{"formula": "Ca2Sr3Si2N6", "sg": "C2/c, monoclinic", "xc": "r2SCAN", "theoretical bandgap [eV]": 2.21}
{"formula": "Al4Ga3", "sg": "Immm, orthorhombic", "xc": "r2SCAN", "intraband plasma frequency [eV]": 11.46, "rms electron group velocity at EF [×10⁵ m/s]": 15.0, "figure of merit ρ0λ [×10⁻¹⁶ Ω m²]": 5.88, "lowest plasma frequency ωp [eV]": 11.35, "largest principal plasma frequency [eV]": 11.52, "resistivity scaling figure of merit ρλ for the best axis [×10⁻¹⁶ Ω m²]": 5.72}
{"formula": "In2ZnPbO6", "sg": "R3, rhombohedral", "xc": "r2SCAN", "VB1–VB2 splitting [eV]": 0.00}
{"formula": "Bi2AuPu", "sg": "P4/nmm, tetragonal", "xc": "r2SCAN+rVV10", "heat of formation [eV per atom]": -0.50}
{"formula": "Zn4Au8Y", "sg": "I4/mmm, tetragonal", "xc": "r2SCAN", "ρλ product along the least favorable axis [×10⁻¹⁶ Ω m²]": 13.3}
{"formula": "CrMgO3", "sg": "P-1, triclinic", "xc": "r2SCAN+U", "magnetization M [μ_B/atom]": 0.40}
{"formula": "PtVNb2", "sg": "P42/mmc, tetragonal", "xc": "r2SCAN", "interband ε2 at 0.5 eV": 119, "interband ε2 at 0.75 eV": 76, "interband ε2 at 1 eV": 65, "interband ε2 at 1.25 eV": 52, "interband ε2 at 1.5 eV": 47, "interband ε2 at 2 eV": 34}
{"formula": "C13H24N2O", "sg": "P2/c, monoclinic", "xc": "r2SCAN+rVV10 shifted to the HSE06 gap", "refractive index at 36° from [001] at a wavelength of 589 nm": 1.58, "index of refraction for b-polarized light (589 nm)": 1.66, "refractive index at 589 nm in a direction 29° from the a axis": 1.66}
{"formula": "PdCu4Au", "sg": "P21/m", "xc": "r2SCAN", "CIELAB lightness L*": 84, "CIELAB red-green coordinate a*": 1, "b* value": 6, "chroma (C*ab)": 6}
{"formula": "AlMn2TiC2", "sg": "P63/mmc, hexagonal", "xc": "r2SCAN", "largest sphere-integrated spin magnetic moment [Bohr magnetons]": 2.08, "avg. spin splitting (VBM − 1 eV to VBM) [eV]": 0.019, "average spin splitting in the lowest 1 eV of unoccupied states [eV]": 0.010, "maximum spin polarisation of the current [%]": 0.0, "stabilization energy of the best altermagnetic state over the best competing magnetic state [meV per magnetic atom]": 35}
{"formula": "ZrPbAg2Cl8", "sg": "P-1, triclinic", "xc": "r2SCAN+rVV10", "effective mass of electrons [m₀]": 2.20}
{"formula": "BaCo2(AsO4)2 (BCAO)", "sg": "R-3, rhombohedral", "xc": "r2SCAN+U", "elastic stiffness C11 [GPa]": 176, "elastic stiffness C12 [GPa]": 71.7, "elastic stiffness C13 [GPa]": 39.4, "elastic stiffness C33 [GPa]": 57.9, "elastic stiffness C44 [GPa]": 40.8, "elastic stiffness C14 [GPa]": -6.7}
{"formula": "SrSb2S4", "sg": "P21/c, monoclinic", "xc": "r2SCAN+rVV10 shifted to the HSE06 gap", "theoretical absorption onset relative to the band gap [eV]": 0.12, "E_onset (direct absorption, α = 10/μm) [eV]": 2.61, "optical absorption coefficient for vertical transitions at a wavelength of 589 nm [per μm]": 0.00, "ideal solar cell efficiency for a 0.5 μm thick absorber with direct absorption only [%]": 17.1}
{"formula": "AlGa3Ir2Sc2", "sg": "Cm, monoclinic", "xc": "r2SCAN", "reflectance at 450 nm [%]": 45, "reflectance at 550 nm [%]": 52, "reflectance at 633 nm [%]": 56, "reflectance at 650 nm [%]": 57}
{"formula": "CrW2TeO12", "sg": "P1", "xc": "r2SCAN shifted to the HSE06 gap", "index of refraction at 589 nm along a principal axis tilted 38° from b": 2.33, "refractive index at 43° from [001] at a wavelength of 589 nm": 2.49, "refractive index at 589 nm in a direction 14° from the a axis": 2.54}
{"formula": "AgFrH2", "sg": "Fd-3m, cubic", "xc": "HSE06", "theoretical bandgap [eV]": 3.37}
{"formula": "Sc5CoRu4", "sg": "P4/mmm", "xc": "r2SCAN", "reflectance at 450 nm [%]": 41, "reflectance at 550 nm [%]": 41, "reflectance at 633 nm [%]": 37, "reflectance at 650 nm [%]": 37}
{"formula": "Pd4Cu3In2", "sg": "C2/m", "xc": "r2SCAN", "interband ε2 at 3 eV": 7.6, "interband ε2 at 5 eV": 5.6}
{"formula": "TiLu2O5", "sg": "Pnma, orthorhombic", "xc": "r2SCAN", "elastic stiffness C11 [GPa]": 236, "elastic stiffness C12 [GPa]": 99.5, "elastic stiffness C13 [GPa]": 99.8, "elastic stiffness C22 [GPa]": 261, "elastic stiffness C23 [GPa]": 129, "elastic stiffness C33 [GPa]": 261}
{"formula": "Pu2TlBr6", "sg": "P-31m, trigonal", "xc": "r2SCAN+U", "depth of the opposite-spin VBM below the overall VBM [eV]": 2.84, "spin splitting between the conduction band edges [eV]": 1.57}
{"formula": "Fe2Ag5F12", "sg": "C2/m, monoclinic", "xc": "HSE06", "maximum magnitude of the atomic-sphere moment μ(Fe) [Bohr magnetons]": 4.04, "maximum magnitude of the atomic-sphere moment μ(Ag) [Bohr magnetons]": 0.57, "maximum magnitude of the atomic-sphere moment μ(F) [Bohr magnetons]": 0.14}
{"formula": "C6ON4", "sg": "P21/c, monoclinic", "xc": "r2SCAN+rVV10 shifted to the HSE06 gap", "refractive index at 54° from [001] at a wavelength of 589 nm": 1.67, "refractive index at 589 nm in a direction 32° from the a axis": 1.71, "index of refraction for b-polarized light (589 nm)": 1.80}
{"formula": "CaRb2BrCl3", "sg": "Immm, orthorhombic", "xc": "r2SCAN+rVV10", "electron effective mass me* along the b direction [m₀]": 0.45, "electron effective mass me* along the a direction [m₀]": 0.45, "effective electron mass in the c direction [m₀]": 0.47}
{"formula": "VMgCuO4", "sg": "Cmcm, orthorhombic", "xc": "r2SCAN with spin–orbit coupling", "SOC-induced valence-band spin splitting [meV]": 0.00, "valence-band spin-splitting coefficient α [eV Å]": 0.00, "spin-orbit-induced spin splitting in the conduction band [meV]": 0.00, "spin-splitting coefficient αCB [eV Å]": 0.00}
{"formula": "Cu3Pt5", "sg": "Cmmm, orthorhombic", "xc": "r2SCAN", "bare conduction-electron plasma energy Ep [eV]": 5.43, "smallest principal value of unscreened ħω_p [eV]": 5.15, "lowest plasmon energy ħω_pl [eV]": 22.42, "−ε1/ε2 at 633 nm": 0.84, "total solar absorptance of an opaque surface [%]": 25, "T_vis of a 10 nm film [%]": 22}
{"formula": "WMoTe2Se2", "sg": "P-3m1", "xc": "r2SCAN+rVV10", "EFG tensor eigenvalue Vzz for W [×10²¹ V/m²]": -20.3, "W quadrupolar asymmetry parameter ηQ": 0.00, "EFG tensor eigenvalue Vzz for Mo [×10²¹ V/m²]": -4.41, "Mo quadrupolar asymmetry parameter ηQ": 0.00, "Mo quadrupolar coupling magnitude [MHz]": 2.35, "position of the highest-frequency peak in the molybdenum NQR spectrum [MHz]": 0.705}
{"formula": "Zn4KAs3", "sg": "R-3m, rhombohedral", "xc": "r2SCAN", "number of electrons in occupied 3p states per K atom": 6.0, "mean energy of the filled potassium 3p states measured from the valence band edge [eV]": -14.82, "number of electrons in occupied 3d states per Zn atom": 10, "mean energy of the filled zinc 3d states measured from the valence band edge [eV]": -7.53, "number of electrons in occupied 4s states per As atom": 1.8, "mean energy of the filled arsenic 4s states measured from the valence band edge [eV]": -11.09}
{"formula": "IrYb6O12", "sg": "R-3, rhombohedral", "xc": "r2SCAN", "effective mass of electrons [m₀]": 6.30}
{"formula": "NH4FeCl4", "sg": "I41/a, tetragonal", "xc": "r2SCAN+U+rVV10", "magnetization M [μ_B/atom]": 0.00}
{"formula": "SrBaSiSe4", "sg": "P21/m, monoclinic", "xc": "r2SCAN+rVV10", "hole effective mass along [010] [m₀]": 0.26, "mh* (3° from a*) [m₀]": 4.3, "hole eff. mass (3° from c) [m₀]": 17}
{"formula": "GaTa4C2P", "sg": "P-6m2, hexagonal", "xc": "r2SCAN", "intraband plasma frequency [eV]": 4.75, "rms electron group velocity at EF [×10⁵ m/s]": 6.25, "figure of merit ρ0λ [×10⁻¹⁶ Ω m²]": 14.4, "lowest plasma frequency ωp [eV]": 2.82, "largest principal plasma frequency [eV]": 5.46, "resistivity scaling figure of merit ρλ for the best axis [×10⁻¹⁶ Ω m²]": 11.2}
{"formula": "TiLiRbTe3", "sg": "P21/m, monoclinic", "xc": "r2SCAN+rVV10", "shortest Li–Te distance [Å]": 2.70, "shortest Ti–Te distance [Å]": 2.72, "shortest Rb–Te distance [Å]": 3.59}